DFT results

compound, symmetry, case, theory, result
AlNbO4, #115, -, PBE, softest optical mode frequency at q = 0 (negative if unstable) 49.92 cm-1
ordered AlAs0.75Sb0.25, #25, -, GFN1-xTB (tight binding), softest optical mode frequency at q = 0 (negative if unstable) -32.68 cm-1
Ti5W3, #229, -, EAM (force field), softest optical mode frequency at q = 0 (negative if unstable) 86.43 cm-1
cubic Ag2O, Pn-3m, "+1.6% uniaxial strain along [110], other dimensions held", PBE, softest optical mode frequency at q = 0 (negative if unstable) 44.43 cm-1
In2GaAlSe6, R3, -, PBEsol, softest optical mode frequency at q = 0 (negative if unstable) 49.32 cm-1
YAlO3, #167, "(0001) biaxial strain, ε∥ = +2.25%, ε⊥ = 0", r²SCAN, softest optical mode frequency at q = 0 (negative if unstable) 59.69 cm-1
IrNi3Si4, Cc, -, GFN1-xTB (tight binding), softest optical mode frequency at q = 0 (negative if unstable) 64.29 cm-1
ZrSnO4, Cmmm, -, SevenNet-l3i5 (machine-learned potential), softest optical mode frequency at q = 0 (negative if unstable) 126.6 cm-1
HfTi2MoSi4, Pmmm, -, PET-OMAD-S (machine-learned potential), softest optical mode frequency at q = 0 (negative if unstable) -78.91 cm-1
MoSeTe, #187, -1.5% (0001) biaxial strain, r2SCAN+D3(BJ), softest optical mode frequency at q = 0 (negative if unstable) 25.71 cm-1
ordered TiHg0.5Cd0.5, #225, -, PBE, softest optical mode frequency at q = 0 (negative if unstable) 105.4 cm-1
Ca2AsCl, #156, "(0001) biaxial strain, ε∥ = +3%, ε⊥ = 0", PBEsol, softest optical mode frequency at q = 0 (negative if unstable) 79.23 cm-1; average electronic part of the relative permittivity 5.047
Al3As2Sb, #119, -, AM05, softest optical mode frequency at q = 0 (negative if unstable) 69.50 cm-1
AlN, #187, -, LDA, softest optical mode frequency at q = 0 (negative if unstable) -313.2 cm-1
ε-FeSi, #198, -0.8% (001) biaxial strain, PBEsol, softest optical mode frequency at q = 0 (negative if unstable) 212.5 cm-1
TiS2, -, nanosheet, r2SCAN+SOC, softest optical mode frequency at q = 0 (negative if unstable) 117.0 cm-1
Ru3CoNi4, P2/m, -, SevenNet-l3i5 (machine-learned potential), softest optical mode frequency at q = 0 (negative if unstable) 50.33 cm-1
spinel Co3O4, -, "(001) biaxial strain, ε∥ = +4.5%, ε⊥ = 0", CHGNet 0.3.0 (machine-learned potential), softest optical mode frequency at q = 0 (negative if unstable) 75.34 cm-1
CoAgAl2, P4/mmm, -, PET-OMat-S (machine-learned potential), softest optical mode frequency at q = 0 (negative if unstable) 81.24 cm-1
TaRuN2, #156, -, PET-MAD-S 1.6 (machine-learned potential), softest optical mode frequency at q = 0 (negative if unstable) 102.2 cm-1
Hf2TiTaO8, P2, -, CHGNet 0.3.0 (machine-learned potential), softest optical mode frequency at q = 0 (negative if unstable) 72.40 cm-1
byströmite (MgSb2O6), -, -, PBEsol, softest optical mode frequency at q = 0 (negative if unstable) 109.3 cm-1
AlMoN2, #164, -, PET-OMat-S (machine-learned potential), softest optical mode frequency at q = 0 (negative if unstable) 224.9 cm-1
4H-Ge, P63/mmc, "+2.25% biaxial strain in the (0001) plane, other dimensions held", GFN1-xTB (tight binding), softest optical mode frequency at q = 0 (negative if unstable) 42.65 cm-1